Simulation summary

A neutral selenium vacancy (site 6 of 8) in Ta2Sn3S2Se8 (P3m1, no. 156) (45-atom cell) was studied in rVV10, where its density of states within about 0.4 eV of the Fermi level equals 0.373 states/eV per atom.
A neutral N vacancy (site 4 of 4) in Al3GaN4 (P3m1) (32-atom cell) was studied in LDA (remark: doubtful), where its net spin moment of the cell equals 0.188 μB and its largest spin moment on one atom equals 0.014 μB.
A neutral tantalum vacancy in TaMo2 (P-3m1, no. 164) (36-atom cell) was studied in HSEsol, where its density of states within about 0.4 eV of the Fermi level equals 0.495 states/eV per atom.
Within r²SCAN, CaAuAl4Ge2 (R-3m) is found to have a lattice constant a of 4.186 Å and a lattice constant c of 32.07 Å.
Within PET-OMat-S (machine-learned potential), Hf5ZrCoIn2 (Amm2, no. 38) is found to have a transverse speed of sound in a polycrystal of 2.117 km/s and an elastic Debye temperature of 254.8 K.
A neutral Zn-on-Ag antisite in Y5AgZn2 (Fmmm) (32-atom cell) was studied in r²SCAN, where its mean outward shift of the defect site's first shell of neighbours equals -0.031 Å and its largest shift of a host atom equals 0.056 Å.
The (010) surface of MnCoAlB2 (Amm2) (10.1 Å film) was studied in HSEsol (remark: doubtful: it includes the strain energy of another functional's geometry), where its surface energy equals 3.4 J/m².
the (110) NbW3 surface (Fm-3m, no. 225) (9.0 Å film) was studied in GGA-PBEsol, where its surface energy equals 3.3 J/m².
ZrIBr2 (Cmcm, no. 63) was studied in r2SCAN+rVV10 (remark: doubtful: it includes the strain energy of another functional's geometry), where its formation energy equals -1.7 eV per atom.
W4Mo3 (R3m, no. 160) was studied in r²SCAN, where its lattice constant a equals 4.472 Å and its lattice constant c equals 19.15 Å.
Within GGA-PBEsol, a sulfur-for-selenium substitution in Zr2Se (P63/mmc, no. 194) (1 in 8) is found to have a density of states within about 0.4 eV of the Fermi level of 0.608 states/eV per atom.
the (10-10) ZrNiAl surface (P-62m, no. 189) (5.9 Å film) was studied in r²SCAN, where its work function equals 3.6 eV.
Within GGA-PBEsol, the (110) V3W2Al surface (P4/mmm, no. 123) (8.8 Å film) is found to have a work function of 4.9 eV.
Within PBEsol+DMFT, NbW4CN4 (P3m1, no. 156) is found to have a largest lasting moment of a d shell in the paramagnet of 0.000 μB and a largest instantaneous moment of a d shell of 1.619 μB.
the (100) Sr2In3Bi2 surface (C2/m, no. 12) (5.6 Å film) was studied in GGA-PBEsol, where its surface energy equals 0.5 J/m².
Within OFR2, a neutral palladium-on-zirconium antisite in ZrPdSb (Pnma, no. 62) (24-atom cell, from the pure elements) (remark: doubtful: it includes the strain energy of another functional's geometry) is found to have a formation energy of 1.3 eV.